r2SCAN predicts that a Zn atom (bonded to 4 O; 2.10 Å from the defect) at an O vacancy holding one H (charge +1; as H on metal; the missing O was bonded to 1 Ga and 3 Zn; nearest metals Ga at 1.8 Å, Zn at 2.1 Å, Zn at 2.3 Å, Zn at 2.8 Å and Zn at 2.9 Å) in amorphous InGaZnO4 (cooled at 270 K/ps) (remark: not checked against measurements; a learned potential made the glass; without the cell's charged background, about 0.2 eV higher per unit of positive charge; with the core hole its sign may differ) has an initial-state Zn 1s binding-energy shift (relative to its element's mean in the defect-free film) of 0.34 eV and an initial-state Zn 1s binding-energy shift (relative to the same atom without the defect) of 0.50 eV.
r2SCAN predicts that a Zn atom (with a share of the trapped electrons; neighbours O at 1.95 and 1.96 Å; nearest metal In at 2.72 Å; 1.53 Å from the defect) at an O vacancy holding one H (charge -1; as H on metal; the missing O was bonded to 1 In and 3 Zn; nearest metals Zn at 1.5 Å, Zn at 2.0 Å, Zn at 2.1 Å, In at 2.1 Å and In at 3.5 Å) in In-Zn-O in the amorphous phase (In:Zn at. ratio 1:3) (remark: not checked against measurements; a learned potential made the glass; it may ionize in a larger cell; metals trap two of the electrons, and in HSE06 such forms are almost never as stable as charge +1; without the cell's charged background, about 0.2 eV higher per unit of positive charge; with the core hole its sign may differ) has an initial-state Zn 1s binding-energy shift (relative to its element's mean in the defect-free film) of 1.14 eV and an initial-state Zn 1s binding-energy shift (relative to the same atom without the defect) of 0.50 eV.